GGA-PBEsol run on orthorhombic Re2WB (Cmcm) finished: coherence length ξ of the defect-free superconductor = 514 nm, electron–phonon coupling constant times mean square phonon energy = 298 meV², London penetration depth λ_L in the clean limit = 55 nm, ω_ln = 18.9 meV
GGA-PBEsol run on LaRhSi2 (Cmcm) finished: coherence length ξ of the defect-free superconductor = 143 nm, electron–phonon coupling constant times mean square phonon energy = 300 meV², superconducting gap variation over the Fermi surface = 25 %, London penetration depth λ_L in the clean limit = 56 nm, ω_ln = 15.9 meV
GGA-PBEsol run on YCoSi2 (Cmcm) finished: coherence length ξ of the defect-free superconductor = 480 nm, electron–phonon coupling constant times mean square phonon energy = 290 meV², superconducting gap variation over the Fermi surface = 49 %, London penetration depth λ_L in the clean limit = 52 nm, ω_ln = 19.1 meV
GGA-PBEsol run on C15 Os2Th finished: coherence length ξ of the defect-free superconductor = 46 nm, electron–phonon coupling constant times mean square phonon energy = 113 meV², superconducting gap variation over the Fermi surface = 54 %, London penetration depth λ_L in the clean limit = 91 nm, ω_ln = 9.7 meV
GGA-PBEsol run on A15 PbNb3 finished: coherence length ξ of the defect-free superconductor = 2 nm, electron–phonon coupling constant times mean square phonon energy = 557 meV², superconducting gap variation over the Fermi surface = 31 %, London penetration depth λ_L in the clean limit = 105 nm, ω_ln = 10.4 meV
GGA-PBEsol run on YRhGeH (P4/nmm) finished: coherence length ξ of the defect-free superconductor = 546 nm, electron–phonon coupling constant times mean square phonon energy = 807 meV², London penetration depth λ_L in the clean limit = 62 nm, ω_ln = 21.5 meV
GGA-PBEsol run on Ti3MoC4 (R-3m) finished: coherence length ξ of the defect-free superconductor = 58 nm, electron–phonon coupling constant times mean square phonon energy = 1118 meV², superconducting gap variation over the Fermi surface = 75 %, London penetration depth λ_L in the clean limit = 63 nm, ω_ln = 27.3 meV
GGA-PBEsol run on Y4AsS3 (I4/mmm) finished: coherence length ξ of the defect-free superconductor = 1046 nm, electron–phonon coupling constant times mean square phonon energy = 184 meV², London penetration depth λ_L in the clean limit = 42 nm, ω_ln = 16.6 meV
GGA-PBEsol run on Rh3HgInS2 (R-3m) finished: coherence length ξ of the defect-free superconductor = 905 nm, electron–phonon coupling constant times mean square phonon energy = 122 meV², London penetration depth λ_L in the clean limit = 95 nm, ω_ln = 12.4 meV
GGA-PBEsol run on orthorhombic Bi3Ba2 (Immm) finished: coherence length ξ of the defect-free superconductor = 128 nm, electron–phonon coupling constant times mean square phonon energy = 43 meV², superconducting gap variation over the Fermi surface = 68 %, London penetration depth λ_L in the clean limit = 75 nm, ω_ln = 5.7 meV
GGA-PBEsol run on GeAs (I4mm) finished: coherence length ξ of the defect-free superconductor = 1603 nm, electron–phonon coupling constant times mean square phonon energy = 142 meV², London penetration depth λ_L in the clean limit = 30 nm, ω_ln = 15.1 meV
GGA-PBEsol run on tetragonal In2CdPtBa (I4mm) finished: coherence length ξ of the defect-free superconductor = 330 nm, electron–phonon coupling constant times mean square phonon energy = 52 meV², superconducting gap variation over the Fermi surface = 20 %, London penetration depth λ_L in the clean limit = 52 nm, ω_ln = 6.7 meV
GGA-PBEsol run on Y2In5Ge (Pmmm) finished: coherence length ξ of the defect-free superconductor = 5993 nm, electron–phonon coupling constant times mean square phonon energy = 68 meV², London penetration depth λ_L in the clean limit = 43 nm, ω_ln = 11.2 meV
GGA-PBEsol run on rhombohedral ThLa4 (R-3m) finished: coherence length ξ of the defect-free superconductor = 32 nm, electron–phonon coupling constant times mean square phonon energy = 72 meV², superconducting gap variation over the Fermi surface = 25 %, London penetration depth λ_L in the clean limit = 74 nm, ω_ln = 7.0 meV
GGA-PBEsol run on Ta2Be (I4/mcm) finished: coherence length ξ of the defect-free superconductor = 136 nm, electron–phonon coupling constant times mean square phonon energy = 361 meV², superconducting gap variation over the Fermi surface = 43 %, London penetration depth λ_L in the clean limit = 57 nm, ω_ln = 15.1 meV
GGA-PBEsol run on hexagonal Pb2RuHf6 (P-62m) finished: coherence length ξ of the defect-free superconductor = 117 nm, electron–phonon coupling constant times mean square phonon energy = 95 meV², superconducting gap variation over the Fermi surface = 50 %, London penetration depth λ_L in the clean limit = 70 nm, ω_ln = 9.3 meV
GGA-PBEsol run on michenerite (PdBiTe) finished: coherence length ξ of the defect-free superconductor = 3056 nm, electron–phonon coupling constant times mean square phonon energy = 53 meV², London penetration depth λ_L in the clean limit = 63 nm, ω_ln = 9.3 meV
GGA-PBEsol run on B2 MgLa finished: coherence length ξ of the defect-free superconductor = 547 nm, electron–phonon coupling constant times mean square phonon energy = 89 meV², London penetration depth λ_L in the clean limit = 63 nm, ω_ln = 9.9 meV
r²SCAN run on trigonal Al2LaGe2 (P-3m1) finished: coherence length ξ of the defect-free superconductor = 4244 nm, clean-limit London penetration depth (r2SCAN) = 53 nm, electron–phonon coupling constant times mean square phonon energy in r2SCAN = 154 meV², logarithmic average phonon frequency ω_log in r2SCAN = 15.0 meV
GGA-PBEsol run on MgIn3 (Pm-3m) finished: coherence length ξ of the defect-free superconductor = 1204 nm, electron–phonon coupling constant times mean square phonon energy = 62 meV², superconducting gap variation over the Fermi surface = 42 %, London penetration depth λ_L in the clean limit = 28 nm, ω_ln = 7.8 meV
GGA-PBEsol run on orthorhombic HfY2N3 (Immm) finished: coherence length ξ of the defect-free superconductor = 2987 nm, electron–phonon coupling constant times mean square phonon energy = 704 meV², London penetration depth λ_L in the clean limit = 43 nm, ω_ln = 34.5 meV
GGA-PBEsol run on cubic SnAuLi2 (F-43m) finished: coherence length ξ of the defect-free superconductor = 5814 nm, electron–phonon coupling constant times mean square phonon energy = 157 meV², London penetration depth λ_L in the clean limit = 35 nm, ω_ln = 10.6 meV
GGA-PBEsol run on Ti2InN (P63/mmc) finished: coherence length ξ of the defect-free superconductor = 645 nm, electron–phonon coupling constant times mean square phonon energy = 489 meV², superconducting gap variation over the Fermi surface = 147 %, London penetration depth λ_L in the clean limit = 72 nm, ω_ln = 27.5 meV
GGA-PBEsol run on Li2PdIn (F-43m) finished: coherence length ξ of the defect-free superconductor = 8995 nm, electron–phonon coupling constant times mean square phonon energy = 162 meV², London penetration depth λ_L in the clean limit = 32 nm, ω_ln = 11.6 meV